DFT results

V2Ni2PtPd (Pmm2) by SevenNet-0 (machine-learned potential) → bulk modulus B 179 GPa